DFT results

- tetragonal (P42/nmc) ZrO2 with Sc on 18.8% of the cation sites and compensating vacancies on 4.69% of the O sites, stress-free, one quasi-random Zr26Sc6O61 cell: HSE06 (remark: the same calculation in r2SCAN+rVV10 missed its lab check) mean static k value at fixed strain 29.3, lowest eigenvalue of the clamped static dielectric tensor 23.8, median principal value of the static relative permittivity tensor, constant strain 30.4, maximum principal static dielectric constant, strain-clamped 33.6
- gadolinium-doped tetragonal HfO$_2$ (space group P42/nmc) with Gd on 6.25% of its cation sites and compensating vacancies on 1.56% of its O sites, in-plane cell vectors of the polar phase's (111) plane scaled by +2% biaxial strain, own orientation of lowest energy, one special quasi-random Hf$_{30}$Gd$_2$O$_{63}$ cell: r2SCAN (remark: the same calculation in r2SCAN+rVV10 missed its lab check; the tetragonal cell is distorted, and is tetragonal only on average) mean static k value at fixed strain 28.5, static permittivity normal to the film at fixed strain, with its fourfold axis at about 55° to the film's normal 25.5, lowest eigenvalue of the clamped static dielectric tensor 19.6, median principal value of the static relative permittivity tensor, constant strain 29.7, maximum principal static dielectric constant, strain-clamped 36.1
- gallium-doped tetragonal Hf$_{0.5}$Zr$_{0.5}$O$_2$ (space group P42/nmc) with Ga on 6.25% of its cation sites and compensating vacancies on 1.56% of its O sites, in-plane cell vectors of the polar phase's (111) plane scaled by +3% biaxial strain, own orientation of lowest energy, one special quasi-random Hf$_{15}$Zr$_{15}$Ga$_2$O$_{63}$ cell: PBEsol (remark: the same calculation in r2SCAN+rVV10 missed its lab check; the tetragonal cell is distorted, and is tetragonal only on average) mean static k value at fixed strain 44.0, static permittivity normal to the film at fixed strain, with its fourfold axis at about 55° to the film's normal 33.4, lowest eigenvalue of the clamped static dielectric tensor 19.8, median principal value of the static relative permittivity tensor, constant strain 37.4, maximum principal static dielectric constant, strain-clamped 74.6
- monoclinic (P21/c) ZrO$_2$ where La and Ge occupy 12.5% and 6.25% of the cation sites and compensating vacancies occupy 3.12% of the O sites, zero stress, one Zr$_{26}$La$_4$Ge$_2$O$_{62}$ special quasirandom structure (SQS): PBEsol mean static k value at fixed strain 21.3, lowest eigenvalue of the clamped static dielectric tensor 18.1, median principal value of the static relative permittivity tensor, constant strain 22.4, maximum principal static dielectric constant, strain-clamped 23.3
- tetragonal (P42/nmc) HfO2 with In on 6.25% of the cation sites and compensating vacancies on 1.56% of the O sites, clamped to the polar phase's (111) plane at 0% biaxial strain, in its own lowest orientation, one quasi-random Hf30In2O63 cell: LDA (remark: the same calculation in r2SCAN+rVV10 missed its lab check; the tetragonal cell is distorted, and is tetragonal only on average) mean static k value at fixed strain 29.1, static permittivity normal to the film at fixed strain, with its fourfold axis at about 55° to the film's normal 30.0, lowest eigenvalue of the clamped static dielectric tensor 20.3, median principal value of the static relative permittivity tensor, constant strain 31.4, maximum principal static dielectric constant, strain-clamped 35.5
- tetragonal HfO$_2$:La,Nb (P42/nmc, 6.25% La and 6.25% Nb relative to all cations), zero stress, one Hf$_{28}$La$_2$Nb$_2$O$_{64}$ special quasirandom structure (SQS): PBEsol (remark: the same calculation in r2SCAN+rVV10 missed its lab check; the tetragonal cell is distorted, and is tetragonal only on average) mean static k value at fixed strain 38.6, lowest eigenvalue of the clamped static dielectric tensor 23.0, median principal value of the static relative permittivity tensor, constant strain 44.1, maximum principal static dielectric constant, strain-clamped 48.7
- Pca2₁ ZrO$_2$, film orientation (111), biaxial strain ε = +1%: r2SCAN (remark: not checked against measurements) mean static k value at fixed strain 27.0, static dielectric constant normal to the film at fixed strain 26.4, average ion-clamped dielectric constant ε$_∞$ 5.04, low-frequency dielectric constant along [100], the long axis, at constant strain 22.4, strain-clamped static dielectric constant ε$_{bb}$ 29.6, ε$_{33}$^S (static, polar axis c) 29.2
- monoclinic (P21/c) HfO2 with Y on 6.25% of the cation sites and Ta on 6.25% of the cation sites, clamped to the polar phase's (001) plane at -2% biaxial strain, in its own lowest orientation, one quasi-random Hf28Y2Ta2O64 cell: r2SCAN (remark: not checked against measurements) mean static k value at fixed strain 17.4, static permittivity normal to the film at fixed strain, with its long axis along the film's normal and its twofold axis in the film's plane 14.9, average ion-clamped dielectric constant ε$_∞$ 4.61, lowest eigenvalue of the clamped static dielectric tensor 14.4, median principal value of the static relative permittivity tensor, constant strain 18.5, maximum principal static dielectric constant, strain-clamped 19.2
- rutile TiO2 with 2 Ga for Ti and 2 interstitial Li in 8 formula units, lowest arrangement found, stress-free, space group C2, the ideal rutile cell's axes a ≤ b, single domain at 0 K and fixed strain: r2SCAN+rVV10 with PBEsol's Born charges and ε∞ (remark: this method missed its lab check; functionals give different forms of the rutile cell; undoped rutile TiO2 comes out much too soft) average static dielectric constant 33.9, a-axis static dielectric constant 26.2, ε$_b$(0) 24.3, zero-frequency relative permittivity for E ∥ c 51.2
- anion-doped polar o-Hf$_{0.5}$Zr$_{0.5}$O$_2$ with 3.12% of the anion sites occupied by N and 1.56% of the O sites vacant as charge compensation, (001)-oriented film at +2% biaxial strain, single Hf$_{16}$Zr$_{16}$O$_{61}$N$_2$ special quasirandom structure: LDA (remark: not checked against measurements) mean static k value at fixed strain 24.6, static dielectric constant normal to the film at fixed strain 24.8, average ion-clamped dielectric constant ε$_∞$ 5.42, low-frequency dielectric constant along [100], the long axis, at constant strain 21.8, strain-clamped static dielectric constant ε$_{bb}$ 27.2, ε$_{33}$^S (static, polar axis c) 24.8
- perovskite-type SrZrO$_3$, monodomain Pnma phase, (001) film biaxially strained by +1%, pseudocubic setting with a ≤ b, fixed-strain response at 0 K: r2SCAN+rVV10 with PBEsol's Born charges and ε∞ (remark: not checked against measurements) average static dielectric constant 37.0, zero-frequency dielectric constant for E ⊥ film plane 33.7, a-axis static dielectric constant 38.7, ε$_b$(0) 38.7, zero-frequency relative permittivity for E ∥ c 33.7
- monoclinic (P21/c) ZrO2 with La on 3.12% of the cation sites, Y on 3.12% of the cation sites and compensating vacancies on 1.56% of the O sites, stress-free, one quasi-random Zr30LaYO63 cell: r2SCAN mean static k value at fixed strain 20.5, lowest eigenvalue of the clamped static dielectric tensor 17.3, median principal value of the static relative permittivity tensor, constant strain 21.6, maximum principal static dielectric constant, strain-clamped 22.7